CuSc6Hf2N9(0001) surface in R-3m; DFT (r2SCAN); ionization potential 4.6 eV
NiAs-type BaO(11-24) surface in P63/mmc; DFT (r2SCAN); ionization potential 3.1 eV [experiment: BaO (Fm-3m): ionisation energy = 5 eV (photoemission threshold)]